First-principles data

clean W(110) surface, reaction HfCl4 → HfCl3* + Cl* at a full inhibitor layer of FC6H4NH2 (bound by FC6H4NH2 → C6H5NF* + ½ H2; 2.7 per nm²), less one molecule per cell,, 1.48 nm² slab cell, gas phase at 10 Pa
functional: transition-state theory on rev-vdW-DF2//r2SCAN+rVV10
remark: not checked against measurements; from a constrained structure, not a true saddle; with estimated vibrations
log10 of the net rate per site in s⁻¹, ignoring competing reactions (150 °C): 4.2
log10 of the net rate per site in s⁻¹, ignoring competing reactions (250 °C): 4.1
log10 of the net rate per site in s⁻¹, ignoring competing reactions (350 °C): 4.1

bare Ru(0001), reaction HfCl4 → HfCl3* + Cl* at a full inhibitor layer of CF3C2H4SH (bound by CF3C2H4SH → C3H4SF3* + ½ H2; 5.7 per nm²), less one molecule per cell,, 1.57 nm² cell
functional: optB88-vdW//r2SCAN+rVV10
remark: not checked against measurements; the inhibitors move aside, over an unknown barrier; the reference layer relaxed to a lower form; the top may be a constrained point on the way into the layer
transition-state energy (relative to the separated reactants): 0.61 eV
shift of the transition-state energy by the inhibitor (inhibited less uninhibited surface, each at its best site): 2.85 eV

clean (100) surface of TiN, reaction [C5H4N]* + Mo(cht)(CO)3 → [C5H4N]Mo(cht)(CO)2* + CO (Mo(cht)(CO)3 = tricarbonyl(cycloheptatriene)molybdenum) at a full inhibitor layer of pyridine (bound by pyridine → C5H4N* + ½ H2; 4.5 per nm²), 1.78 nm² slab cell, gas phase at 10 Pa
functional: transition-state theory on r2SCAN+rVV10
remark: not checked against measurements; from a constrained structure, not a true saddle; its electronic state is in doubt; with estimated vibrations
log10 of the prefactor of the reaction from the adsorbed state in s⁻¹ (250 °C): 10.8
log10 of the rate constant of the reaction from the adsorbed state in s⁻¹ (250 °C): -42.8

bare Mo(110), reaction Mo(CO)6 → Mo(CO)6* (between the inhibitors) at a full inhibitor layer of trimethylamine (bound by NMe3 → C3H8N* + ½ H2; 3.3 per nm²), 1.54 nm² cell, gas at 10 Pa
functional: transition-state theory on rev-vdW-DF2//r2SCAN+rVV10
remark: not checked against measurements; from a constrained structure, not a true saddle; the top may be a constrained point on the way into the layer; the top may be too high; with estimated vibrations
log10 of the rate constant of the reaction from the adsorbed state in s⁻¹ (250 °C): 7.2

amorphous HfO2 with 6.7 OH per nm², carrying the product of O-H* + Ru(PhEt)(Et-chd) → O-Ru(PhEt)(Et-chd·H)*, H2 adsorbed, 1.19 nm² cell
functional: transition-state theory on HSE06-D3(BJ)//r2SCAN+rVV10
remark: not checked against measurements; one patch of a glass that a learned potential made; the precursor's own reaction is doubtful
Arrhenius activation energy of molecular desorption (250 °C): 0.09 eV
log10 of the rate constant of molecular desorption in s⁻¹ (150 °C): 12.3
log10 of the rate constant of molecular desorption in s⁻¹ (250 °C): 12.5
log10 of the rate constant of molecular desorption in s⁻¹ (350 °C): 12.6
log10 of the rate constant of molecular desorption in s⁻¹ (450 °C): 12.7

amorphous SiO2 with 4.1 OH/nm², reaction O-H* + Ru(EtCp)2 → O-Ru(EtCp)* + EtCpH (Ru(EtCp)2 = bis(ethylcyclopentadienyl)ruthenium) at a full inhibitor layer of acetic acid (bound by AcOH + OH* → C2H3O2* + H2O; 3.4 per nm²), less one molecule per cell,, 1.45 nm² slab cell, gas phase at 10 Pa
functional: transition-state theory on r2SCAN+rVV10
remark: not checked against measurements; one patch of a glass that a learned potential made; the slab has a lower form; with estimated vibrations
log10 of the net rate per site in s⁻¹, ignoring competing reactions (150 °C): -19.3

Si(100)-(2×1), with one H on each dimer atom, carrying the product of Mo(cht)(CO)3 → Mo(cht)(CO)2* + CO, H2 adsorbed, 1.18 nm² slab cell, gas phase at 10 Pa
functional: transition-state theory on r2SCAN+rVV10
remark: not checked against measurements
log10 of the equilibrium fractional coverage by the intact molecule, ignoring reactions (250 °C): -7.3

amorphous WO3 with 4.1 OH/nm² (model of the native oxide on W), reaction O-H* + Mo(MeCp)(CO)2(NO) → O-Mo(CO)2(NO)* + MeCpH (Mo(MeCp)(CO)2(NO) = dicarbonyl(methylcyclopentadienyl)(nitrosyl)molybdenum), 1.46 nm² slab cell, gas phase at 10 Pa
functional: transition-state theory on rev-vdW-DF2//r2SCAN+rVV10
remark: this method missed its lab check on sticking probabilities; a lower path may exist; one patch of a glass that a learned potential made
log10 of the net rate per site in s⁻¹, ignoring competing reactions (150 °C): -2.2
log10 of the net rate per site in s⁻¹, ignoring competing reactions (250 °C): -2.1
log10 of the net rate per site in s⁻¹, ignoring competing reactions (350 °C): -2.0
log10 of the net rate per site in s⁻¹, ignoring competing reactions (450 °C): -1.8